{"compound": "Co1 Ga3 Sm8", "space_group": "P6_3mc, no. 186", "method": "r²SCAN", "volume per atom [Å^3/atom]": 26.5}
{"compound": "Br1 H8 N3 Zn1", "space_group": "P2_1/c, no. 14", "method": "r²SCAN+rVV10", "volume per atom [Å^3/atom]": 10.4}
{"compound": "dinickel germanide (Ni2Ge)", "space_group": "P6_3/mmc, no. 194", "method": "r²SCAN", "volume per atom [Å^3/atom]": 11.5}
{"compound": "Ce1 O5 Pu1", "space_group": "C2/c, no. 15", "method": "r²SCAN+U", "volume per atom [Å^3/atom]": 16.0}
{"compound": "As1 C1 Hf2", "space_group": "R3m, no. 160", "method": "r²SCAN", "volume per atom [Å^3/atom]": 15.9}
{"compound": "Gd1 I2 La1 Si2", "space_group": "P3m1, no. 156", "method": "r²SCAN+rVV10", "volume per atom [Å^3/atom]": 29.1}
{"compound": "Cu5 Pd12 Sr2", "space_group": "R-3m, no. 166", "method": "r²SCAN", "volume per atom [Å^3/atom]": 16.3}
{"compound": "O12 Rb2 Te3 U1", "space_group": "R-3m, no. 166", "method": "r²SCAN", "volume per atom [Å^3/atom]": 16.4}
{"compound": "Ca2 Cu1 Ni3 P4", "space_group": "P-4m2, no. 115", "method": "r²SCAN", "volume per atom [Å^3/atom]": 14.6}
{"compound": "Ba2SrMg9", "space_group": "R-3m", "method": "r²SCAN", "volume per atom [Å^3/atom]": 31.1}
{"compound": "La2YGa2", "space_group": "C2/m", "method": "r²SCAN", "volume per atom [Å^3/atom]": 28.6}
{"compound": "Br8 K3 Pu1 Rb3", "space_group": "R-3m, no. 166", "method": "r²SCAN+U", "volume per atom [Å^3/atom]": 41.0}
{"compound": "F3 In1 V1", "space_group": "Pm-3m, no. 221", "method": "r²SCAN+U", "volume per atom [Å^3/atom]": 14.7}
{"compound": "La2Ir3PtAs4", "space_group": "P-4m2", "method": "r²SCAN", "volume per atom [Å^3/atom]": 19.0}
{"compound": "Co1 Ga2 Ni1 Y1", "space_group": "I-4m2, no. 119", "method": "r²SCAN", "volume per atom [Å^3/atom]": 16.2}
{"compound": "C10H11F4N3O6", "space_group": "C2, no. 5", "method": "r²SCAN+rVV10", "volume per atom [Å^3/atom]": 9.1}
{"compound": "Ba6 Pt2 S1", "space_group": "R-3, no. 148", "method": "r²SCAN", "volume per atom [Å^3/atom]": 46.6}
{"compound": "La5NbN6", "space_group": "C2/m", "method": "r²SCAN", "volume per atom [Å^3/atom]": 16.6}
{"compound": "Ba1 Ca3", "space_group": "Pmmm, no. 47", "method": "r²SCAN", "volume per atom [Å^3/atom]": 48.3}
{"compound": "As1 Ba1 Mo1 O6", "space_group": "P312, no. 149", "method": "r²SCAN+U", "volume per atom [Å^3/atom]": 14.5}
{"compound": "C11H13N3O9Zn", "space_group": "P-1, no. 2", "method": "r²SCAN+rVV10", "volume per atom [Å^3/atom]": 9.4}
{"compound": "Cd1 F6 Fe2", "space_group": "P4_2/mnm, no. 136", "method": "r²SCAN+U", "volume per atom [Å^3/atom]": 13.2}
{"compound": "Au2 In3 Mg3 Rh1", "space_group": "P-62m, no. 189", "method": "r²SCAN", "volume per atom [Å^3/atom]": 19.3}
{"compound": "YPd14Au", "space_group": "P4/mmm", "method": "r²SCAN", "volume per atom [Å^3/atom]": 15.6}